First-principles data

## Zr8Sn2C4SbAs [Imm2]
MACE-MPA-0 (machine-learned potential) results
formation energy: -0.86 eV/atom

## Hf3PtS8 [P2/m]
r²SCAN results
remark: doubtful: it includes the strain energy of another functional's geometry
formation energy: -1.45 eV/atom

## Mg4La4ZnCd3In4 [P-43m]
r2SCAN+D3(BJ)+SOC results
formation energy: -0.45 eV/atom

## Tl3Al2GaSe4Te2 [Cm]
r2SCAN+D3(BJ) results
formation energy: -0.44 eV/atom

## YNiGe2 [Cmcm]
MACE-MPA-0 (machine-learned potential) results
formation energy: -0.71 eV/atom

## SrCoZnP [P4/nmm]
r²SCAN results
formation energy: -0.59 eV/atom

## LaFI2 [P6_3/mmc]
TPSS results
remark: doubtful: it includes the strain energy of another functional's geometry
formation energy: -2.54 eV/atom

## Ta2NbAg6 [R-3m]
r2SCAN+D3(BJ)+SOC results
formation energy: 0.32 eV/atom